Calculated properties

At the HSE06 on r²SCAN geometries level, the 96 O atoms in amorphous In-Ga-Zn oxide (In:Ga:Zn = 1:3:2) (defect-free, quenched sample 4) (remark: such values missed their lab check; a learned potential made the glass) shows an average absolute nuclear quadrupole coupling constant C_Q of ¹⁷O across all sites of 4.60 MHz, a mean absolute ¹⁷O quadrupolar coupling constant C_Q over the 69 sites coordinated by 3 metal atoms of 5.31 MHz and a mean absolute ¹⁷O quadrupolar coupling constant C_Q over the 27 sites coordinated by 4 metal atoms of 2.78 MHz.
At the r²SCAN + Boltzmann transport with a constant mean free path level, ZrCoP (#62) (r2SCAN-optimized geometry with lattice parameters b < a < c) (remark: not checked against measurements) shows an orbital MR (B ⊥ I, Bλ = 100 T nm, three-axis average) of 3.2 %, an orbital MR (B ⊥ I, Bλ = 1000 T nm, three-axis average) of 130 %, an orbital contribution to the longitudinal magnetoresistance at Bλ = 100 T nm, averaged over x, y and z of 0.68 % and an orbital contribution to the longitudinal magnetoresistance at Bλ = 1000 T nm, averaged over x, y and z of 13 %.
At the r²SCAN+rVV10 level, a restructured amorphous Ta₂O₅ surface bearing OH groups following uptake of 0.8 HF per nm² (surface unit cell of 1.27 nm²) (remark: one patch of a glass that a learned potential made) shows a valence band maximum of the slab's upper half relative to vacuum of -7.33 eV and an E_LUMO − E_vac for the upper half of the slab of -3.38 eV.
At the HSE06+rVV10 on r²SCAN+rVV10 geometries level, single Pt atom on freestanding monolayer h-BN with one N vacancy (remark: the same calculation in r2SCAN+rVV10 missed its lab check) shows a −ΔE_ads at the most stable site, relative to the free atom of 7.10 eV, an E_TS − E_free atom for penetration through the sheet of -2.93 eV, an energy at the most stable site relative to an adatom on the pristine sheet of -5.55 eV and a saddle-point energy for permeation through the sheet, relative to an adatom on the pristine sheet of -1.38 eV.
According to r²SCAN+rVV10, an inhibitor layer of methoxytrimethylsilane (bound by SiMe3(OMe) → SiC4H11O* + ½ H2) on bare TiN(100) slab (1.78 nm² surface unit cell) (remark: this method missed its lab check on layers' densities and losses; its electronic state is in doubt; this layer may not form) has a θ_sat, until sites run out or further molecules gain over 0.5 eV less than the first of 2.2 molecules per nm².
At the r²SCAN+rVV10 level, the reaction N-SiCl3* + H → N-SiCl2* + HCl (ligand's removal by a hydrogen atom; following N-H* + SiCl4 → N-SiCl3* + HCl; the grafted Si is bonded to one NH of the surface) on β-Si3N4(0001) with 6.0 NH2 and 6.0 NH per nm² (1.50 nm² cell) shows a ΔE_ZPE of the intrinsic activation barrier (adsorbed state → TS) of 0.03 eV, a ZPE correction to the transition state energy, referenced to the separated reactants of 0.06 eV, a ZPE contribution to the adsorption energy of the precursor state before reaction of 0.04 eV and a ΔZPE of reaction (separated reactants → separated products) of 0.12 eV.
According to ωB97M-V//ωB97X-D3(BJ), the gas-phase dissociation dmap → (CH3)2NCH2C(O)CH3 + H (parent molecule: 1-dimethylamino-2-propoxyl radical) (remark: not checked against measurements) has a bond dissociation energy D_0 of 0.60 eV.
At the r²SCAN level, polar orthorhombic (Pca21) ZrO₂ with La on 6.25% of the cation sites and compensating vacancies on 1.56% of the O sites ((001) film, -3% biaxial strain, Zr₃₀La₂O₆₃ SQS cell, single domain, axis 1 = long axis, axis 3 ∥ P (fluorite reference)) (remark: not checked against measurements) shows an elastic tensor component C11 of 402 GPa, an elastic tensor component C22 of 347 GPa, an elastic tensor component C33 of 382 GPa, an elastic tensor component C23 of 151 GPa, an elastic tensor component C13 of 141 GPa and an elastic tensor component C12 of 182 GPa.
According to r²SCAN+rVV10, an unsupported (011̄2) slab of corundum-type α-Al₂O₃ (space group R3̄c) containing 7 cation layers (Miller indices referred to a 4.8 × 4.8 × 13.0 Å cell, clean surface) (remark: this method missed its lab check) has an interlayer relaxation between cation layers 1 and 2 relative to the bulk (numbered from the surface with the higher vacuum level) of -8.9 %, an interlayer relaxation between cation layers 2 and 3 relative to the bulk (numbered from the surface with the higher vacuum level) of 2.7 %, an interlayer relaxation between cation layers 3 and 4 relative to the bulk (numbered from the surface with the higher vacuum level) of -0.5 %, an interlayer relaxation between cation layers 4 and 5 relative to the bulk (numbered from the surface with the higher vacuum level) of -0.7 %, an interlayer relaxation between cation layers 5 and 6 relative to the bulk (numbered from the surface with the higher vacuum level) of 2.8 % and an interlayer relaxation between cation layers 6 and 7 relative to the bulk (numbered from the surface with the higher vacuum level) of -9.8 %.
At the PBE0-D3(BJ)//ωB97X-D3(BJ) level, gas-phase negative ion formation via e⁻ + AsCl₂(SH) → AsCl(SH)⁻ + Cl (remark: not checked against measurements) shows a 0 K thermochemical limit for the reaction of 1.38 eV.
At the DD-PBE0 on r²SCAN geometries level, a single interstitial Mo atom in a-Zr₂Al₂O₇ (q = 0 e, averaged over the simulation cells) (remark: not checked against measurements; a learned potential made the glass; an electronic state is unsure) shows a barrier to diffuse 10 Å from its lowest-energy site of 3.97 eV.
According to r²SCAN + defect scattering theory, Sb replacing Al (Sb_{Al}) in RuAl (ruthenium aluminide) (#221) (remark: not checked against measurements) has a Δρ_0/c in the dilute limit of 0.428 μΩ cm per at.%.
At the r²SCAN + transition-state theory with a kT/h prefactor level, Si dangling bond back-bonded to two Si and one O near the interface of the HfO₂/SiO₂/Si(001) stack (0.6 Å into the Si from interface 1, the upper (001) face of Si against SiO2, total charge 0, reaction: Si• + HCl → Si-Cl + H) (remark: one path at one site in one model; the released atom ends up bonded, not free; not checked against measurements) shows a base-10 logarithm of the zero-point-corrected forward rate in s⁻¹ at 125 °C of 9.2 and a base-10 logarithm of the zero-point-corrected forward rate in s⁻¹ at 400 °C of 11.0.
According to r²SCAN, an O atom (bonded to 2 In and 2 Ga; to 1 In and 2 Ga without the defect; 2.58 Å from the defect) at an O vacancy holding one H (charge -1; as H on metal; the missing O was bonded to 3 In and 1 Ga; nearest metals In at 1.7 Å, Ga at 2.2 Å, In at 2.2 Å, Ga at 2.5 Å and Ga at 3.5 Å) in a-InGaO (In:Ga = 2:1) (remark: not checked against measurements; a learned potential made the glass; metals trap two of the electrons, and in HSE06 such forms are almost never as stable as charge +1; without the cell's charged background, about 0.2 eV higher per unit of positive charge; with the core hole its sign may differ) has an O 1s binding energy shift in the initial-state approximation, relative to the O mean in the pristine film of 0.59 eV and an O 1s binding energy shift in the initial-state approximation, relative to the same atom without the defect of 0.43 eV.
According to r²SCAN on r²SCAN+rVV10 geometries, intact adsorbed HfCl4 on AlN(101̄0) with one NH₂ adsorbed at each top-layer Al site and one H at each top-layer N site (adsorbed at an areal density of 1.08/nm²) has a vacuum level with the adsorbate relative to that of the adsorbate-free surface of 2.24 eV.
According to r²SCAN, an O atom (bonded to 3 In and 1 Zn; 3.56 Å from the defect) at interstitial H (charge -1; as a hydroxyl; nearest metals In at 2.6 Å, Zn at 2.7 Å, In at 2.7 Å, In at 2.7 Å and Zn at 2.8 Å) in a-InZnO (In:Zn = 2:1) (remark: such values missed their lab check; a learned potential made the glass; it may ionize in a larger cell; metals trap two of the electrons, and in HSE06 such forms are almost never as stable as charge +1) has a ¹⁷O quadrupolar coupling constant C_Q of -1.78 MHz and an asymmetry parameter η of the electric field gradient tensor of 0.59.